First-principles data

* amorphous In-Ga-Zn oxide (In:Ga:Zn = 1:1:4), O atom (neighbours Ga at 1.85 Å (which has 3 O), Ga at 1.85 Å (4 O), Zn at 1.99 Å (4 O); 3.13 Å from the defect) at an O vacancy (charge +1; the missing O was bonded to 1 Ga and 2 Zn; nearest metals Ga at 1.8 Å, Zn at 2.0 Å, Zn at 2.3 Å, Zn at 3.1 Å and Zn at 3.1 Å): r2SCAN meta-GGA (remark: a learned potential made the glass; this form is never the stable one in HSE06) s-like net spin within the atom's PAW radius 0.005 electrons, α minus β p-electron population in the atom's PAW sphere 0.050 electrons
* amorphous InGaZnO4, In atom (neighbours O at 2.08, 2.09, 2.18, 2.21 and 2.23 Å; nearest metal Ga at 3.08 Å; 4.6 Å from the defect) at an O vacancy (charge +1; the missing O was bonded to 1 In, 1 Ga and 1 Zn; nearest metals Ga at 1.7 Å, Zn at 2.1 Å, In at 2.4 Å, Zn at 3.0 Å and Ga at 3.5 Å): LAK on r2SCAN geometries (remark: a learned potential made the glass; this form is never the stable one in HSE06) s-like net spin within the atom's PAW radius 0.001 electrons, α minus β p-electron population in the atom's PAW sphere 0.001 electrons, d-projected spin population within the atomic PAW sphere 0.001 electrons
* non-crystalline In–Ga–Zn oxide with [In]:[Ga]:[Zn] = 1:2:1, O atom (neighbours Ga at 1.87 Å (which has 3 O), Zn at 1.96 Å (4 O), Zn at 2.08 Å (4 O), In at 2.18 Å (6 O); 2.85 Å from the defect) at an O vacancy (charge +1; the missing O was bonded to 3 Ga; nearest metals Ga at 1.8 Å, Ga at 1.9 Å, Ga at 2.1 Å, Zn at 2.7 Å and Ga at 3.6 Å): LAK on r2SCAN geometries (remark: a learned potential made the glass; this form is never the stable one in HSE06) s-like net spin within the atom's PAW radius 0.007 electrons, α minus β p-electron population in the atom's PAW sphere 0.059 electrons
* a-InGaO (In:Ga = 1:1), O atom (neighbours Ga at 1.87 Å (which has 4 O), In at 2.10 Å (6 O), In at 2.11 Å (6 O); H at 2.11 Å; 2.11 Å from the defect) at interstitial H (charge 0; as H on metal; nearest metals Ga at 1.9 Å, Ga at 2.5 Å, In at 2.7 Å, Ga at 2.7 Å and In at 2.7 Å): r2SCAN meta-GGA (remark: a learned potential made the glass; this form is never the stable one in HSE06) s-like net spin within the atom's PAW radius 0.005 electrons, α minus β p-electron population in the atom's PAW sphere 0.148 electrons